- RhCoY₂ in P4/mmm, #123: DFT (r2SCAN) V/N 19.7 A^3/atom
- TlZnRhF6 in Imma: DFT (r2SCAN) ΔHf -2.12 eV/atom
- NbCrPt2 in P4/mmm: DFT (r2SCAN) magnetic polarization J 0.39 T, spin polarization P at the Fermi energy -5 %
- PdNi₂Si in Cmcm, #63: DFT (r2SCAN) ΔHf -0.45 eV/atom
- InCl₂F in Immm, #71: r2SCAN+rVV10 ΔHf -1.92 eV/atom
- ZnCo₆La₁₂ in Im3̄, #204: DFT (r2SCAN) V/N 27.4 A^3/atom
- Sc₄SbS₂ in Cmcm, #63: DFT (r2SCAN) 3p-projected electron count per S site in the occupied bands 4.7, mean energy of the filled sulfur 3p states measured from the Fermi level -5.59 eV
- Cs2KAuF6 in Fm-3m, 197Au Mössbauer spectrum: DFT (r2SCAN) quadrupole splitting (QS) at the Au site 0.00 mm/s